non-crystalline In-Zn oxide of metal composition In:Zn = 1:5, O atom (bonded to 1 In and 3 Zn; 3.09 Å from the defect) at interstitial H (charge -1; as a hydroxyl; nearest metals Zn at 2.5 Å, Zn at 2.5 Å, Zn at 2.5 Å, Zn at 2.6 Å and Zn at 3.1 Å)
functional: r2SCAN
remark: not checked against measurements; a learned potential made the glass; it may ionize in a larger cell; metals trap two of the electrons, and in HSE06 such forms are almost never as stable as charge +1; without the cell's charged background, about 0.2 eV higher per unit of positive charge; with the core hole its sign may differ
initial-state O 1s binding-energy shift (relative to its element's mean in the defect-free film): 0.03 eV
initial-state O 1s binding-energy shift (relative to the same atom without the defect): -0.10 eV

interstitial O near the interface of orthorhombic Hf0.5Zr0.5O2(100) on amorphous SiO2, 4.8 Å into the amorphous SiO2 from interface 1, bonded to 2 Si at charge 0, bonded to 2 Si at charge -2
functional: HSE06
remark: one site in one model; a metastable level; the defect moves or rebonds away from this site; its depth differs with its charge; this method missed its lab check
vertical level above valence band of orthorhombic Hf0.5Zr0.5O2 (charge -1 to -2): 5.16 eV
relaxation energy after the vertical transition (charge -1 to -2): 2.08 eV
vertical level above valence band of orthorhombic Hf0.5Zr0.5O2 (charge -2 to -1): 1.42 eV
relaxation energy after the vertical transition (charge -2 to -1): 1.65 eV
mass-weighted displacement ΔQ between the charge states (-1/-2): 2.9 amu^½ Å

orthorhombic Si2CN4 (Aea2), gadolinium atom occupying a carbon lattice site (Gd_C)
functional: HSE06
remark: not checked against measurements
zero phonon line (electron capture at charge 0): 3.25 eV
relaxation energy (electron capture at charge 0): 1.62 eV
emission peak if radiative (electron capture at charge 0): 1.64 eV
emission width at 300 K (electron capture at charge 0): 0.81 eV

MgO, niobium atom occupying a magnesium lattice site (Nb_Mg), N↑ − N↓ equivalent to 1 μB at q = +2 and 2 μB at q = +1
functional: HSE06
remark: such values missed their lab check
relaxation energy (charge +2, from the geometry of charge +1): 1.26 eV
Huang Rhys factor (charge +2, from the geometry of charge +1): 15
effective phonon energy (charge +2, along the +2/+1 configuration coordinate): 80 meV
relaxation energy (charge +1, from the geometry of charge +2): 1.29 eV
Huang Rhys factor (charge +1, from the geometry of charge +2): 16
effective phonon energy (charge +1, along the +2/+1 configuration coordinate): 78 meV

F⁻-mediated splitting of Si(OH)F2-OSiH3 (SiO2 model cluster) at its Si–O bond under aqueous conditions, 4 additional explicit H₂O, etchant at 1 mol L⁻¹, alternative pathway (associative) rather than the lowest found
functional: PBE0-D3(BJ)/SMD//B3LYP-D4
remark: this method missed its lab check; the vibrations don't confirm a saddle
Gibbs energy barrier at 25 °C (largest rise from the reactants or any minimum reached first): 62.6 kJ/mol

Al2SiO5 in non-crystalline form, reaction Si-O + HCl → Si-Cl + H-O of one molecule with one Si-O bond, for one representative 1.61 Å Si–O bond, attacked Si coordinated by 4 O, leaving O by 2 Si, Si–O–Si angle 144°
functional: r2SCAN on r2SCAN+rVV10 geometries
remark: barely checked against measurements; a learned potential made the glass; other bonds change too; probably about 0.2 eV too low, to judge by coupled cluster on molecules; the search is unsure in glasses with a metal; includes the molecule's move from another atom, where it may react more easily
activation barrier (from the molecule's lowest state beside the bond): 2.80 eV

gas-phase dissociation Cr(CO)4(PMe3) → Cr(CO)3(PMe3) + CO
functional: PBE0-D3(BJ)//ωB97X-D3(BJ)
remark: not checked against measurements
bond dissociation energy at 0 K: 1.89 eV

gas-phase ligand-exchange reaction NiCl2 + SiH2Cl2 → NiHCl + SiHCl3
functional: ωB97X-D3(BJ)
Ni-Cl distance (reacting bond in the first reactant): 2.07 Å
Ni-Cl Mayer bond order (reacting bond in the first reactant): 1.15
Hirshfeld charge on the Ni in the first reactant: 0.41 e
Si-H distance (reacting bond in the second reactant): 1.47 Å
Si-H Mayer bond order (reacting bond in the second reactant): 0.94
Hirshfeld charge on the Si in the second reactant: 0.35 e

C (Fd-3m), Rh on C's site, net spin 0 μB at charge +1 and 1 μB at charge 0
functional: HISS
remark: such values missed their lab check
relaxation energy (charge +1, from the geometry of charge 0): 0.35 eV
Huang Rhys factor (charge +1, from the geometry of charge 0): 9.4
effective phonon energy (charge +1, along the +1/0 configuration coordinate): 38 meV
relaxation energy (charge 0, from the geometry of charge +1): 0.34 eV
Huang Rhys factor (charge 0, from the geometry of charge +1): 9.4
effective phonon energy (charge 0, along the +1/0 configuration coordinate): 36 meV

amorphous Ga2O3, Ga atom (bonded to 5 O; 3.01 Å from the defect) at interstitial H (charge -1; as H on metal; nearest metals Ga at 1.6 Å, Ga at 1.8 Å, Ga at 2.8 Å, Ga at 2.8 Å and Ga at 3.0 Å)
functional: HSE06 on r2SCAN geometries
remark: such values missed their lab check; a learned potential made the glass; usually not the lowest form at this charge; includes a lasting rearrangement of the glass
quadrupole coupling C_Q of ⁷¹Ga: -12.9 MHz

Ta4N5 (I4/m), neutral N vacancy, the lowest of the inequivalent N sites, removed N referred to the pure element
functional: PBEsol on rescaled r2SCAN geometries
remark: not checked against measurements
defect formation energy: 2.93 eV

cubic NiAl (Pm-3m), pair of substitutional Ti on the Al site and off-centre substitutional O on the Ni site, CsCl-type structure, 108-site supercell
functional: r2SCAN
remark: not checked against measurements; may include binding to the vacancy beside O
binding energy (of the most stable configuration found, positive if they attract): 0.551 eV

the gas-phase dissociation Mn(SiH3)(CO)4⁻ → Mn(CO)4⁻ + SiH3
functional: ωB97M-V//ωB97X-D3(BJ)
remark: not checked against measurements; far from the other functionals
dissociation energy at 0 K: 3.05 eV

amorphous Ga-Zn oxide (Ga:Zn = 1:5), Zn atom (bonded to 3 O; 3.91 Å from the defect) at an O vacancy holding one H (charge -1; as H on metal; the missing O was bonded to 4 Zn; nearest metals Zn at 1.6 Å, Zn at 1.8 Å, Zn at 1.8 Å, Zn at 2.5 Å and Zn at 3.4 Å)
functional: r2SCAN
remark: not checked against measurements; a learned potential made the glass; metals trap two of the electrons, and in HSE06 such forms are almost never as stable as charge +1; without the cell's charged background, about 0.2 eV higher per unit of positive charge; with the core hole its sign may differ
initial-state Zn 1s binding-energy shift (relative to its element's mean in the defect-free film): 0.72 eV
initial-state Zn 1s binding-energy shift (relative to the same atom without the defect): 0.15 eV

AlN, boron–hydrogen complex (B_Al–H_i), charge 0, spin 1/2, about Cs symmetry, nucleus: Al with 4 N at 1.87 to 1.93 Å, 3.1 Å from the atom with the most spin, mean of 2 alike
functional: HSE06
remark: this charge is never the stable one; the isotropic part lacks core polarization
isotropic ²⁷Al hyperfine coupling a: 13.6 MHz
axial ²⁷Al hyperfine coupling b (A∥ = a + 2b): 1.11 MHz

the aqueous oxidation of the Ge-Ge bond of Ge(GeH3)3-GeH3 (a cluster model of germanium) by H2O2 with HCl, 3 further explicit waters, etchant at 1 mol/L, its parts already together, one-step oxidation
functional: ωB97M-V/SMD//B3LYP-D4
remark: this method missed its lab check; probably too high, as this functional overestimates saddles with a long O-O bond; ωB97M-V's barriers for Ge and SiGe are far above those from measured etch rates
Gibbs energy barrier at 25 °C (largest rise from the reactants or any minimum reached first): 145.5 kJ/mol
log10 of the Eyring rate per bond in s⁻¹ (25 °C, 1 mol/L of preassociated etchant): -12.7

clean Au(111), ordered monolayer of the alcohol C10H5F17O (R-OH → RO* + ½ H2, R = 1H,1H,2H,2H-perfluorodecyl)
functional: BEEF-vdW on rev-vdW-DF2 geometries
remark: not checked against measurements; without the herringbone reconstruction; a small difference, which magnifies errors
reaction energy per added molecule (on going from 2.29 to 2.75 per nm², negative if favourable): 0.3 eV
reaction energy per added molecule (on going from 2.75 to 3.43 per nm², negative if favourable): 0.1 eV

monolayer WS2, one impact of a neutral 5 eV Cl atom, at normal incidence, lateral offsets 0.49 Å from S at the top and 1.42 Å from W 1.6 Å down from the top, surface at 0 K, at F_max on the projectile
functional: r2SCAN molecular dynamics
remark: one trajectory, not a mean
force on the projectile: 12.5 eV/Å
distance from the projectile to the nearest S atom: 1.72 Å
depth of the projectile (below the host's highest atom, negative above it): -1.46 Å
kinetic energy of the projectile: 1.35 eV

orthorhombic Pca2_1 HfO2:Ca (3.12% of cation sites) with compensating vacancies on 1.56% and additional uncompensated vacancies on 3.12% of the O sites, fully relaxed, single Hf31CaO61 SQS
functional: LDA
remark: not checked against measurements
mean static permittivity (at fixed strain): 21.4
mean optical permittivity: 5.53
static permittivity along the long axis a (at fixed strain): 19.2
static permittivity along b (at fixed strain): 22.9
static permittivity along the polar axis c (at fixed strain): 22.2

elementary step N2H4* → NH2NH* + H* on CH2CHCHCH2-covered Mo(110) with 1.8 preadsorbed CH2CHCHCH2 per nm², periodic surface cell of 1.12 square nanometres
functional: RPBE//rev-vdW-DF2
remark: the layer has a lower arrangement that the search missed
activation barrier from the adsorbed reactant: 0.52 eV
reverse activation barrier from the separately adsorbed products: 1.70 eV
energy of the transition state less that on the clean surface, both relative to the gas: 0.28 eV

monoclinic HfO2, silicon–silicon complex (Si_Hf–Si_Hf), M_tot = 0 μ_B at q = -2, M_tot = 1 μ_B at q = -3, metastable state at q = -2
functional: HISS
remark: a lower electronic state was found; one charge is never the lowest (negative U); the pair isn't bound at some charges; one vibration describes it poorly; from an extrapolated curve; such values missed their lab check
Huang Rhys factor (charge -3, from the geometry of charge -2): 97

CHCCHCCHC* on Rh(100)
functional: rev-vdW-DF2
shortest bond from adsorbate C to surface Rh: 2.00 Å
longest C-C bond length within the adsorbate: 1.45 Å
C-H bond length within the adsorbate: 1.10 Å

beta-Si3N4, germanium–hafnium complex (Ge_Si–Hf_Si), charge -2, atom: Ge with 3 N at 1.93 to 2.06 Å, part of the defect
functional: r2SCAN
Bader charge of Ge (ground state): 1.10 e

the reaction AlI2* → AlI* + I* on Al-terminated D023-ZrAl3(110)
functional: RPBE//rev-vdW-DF2
activation barrier from the adsorbed reactant: 0.15 eV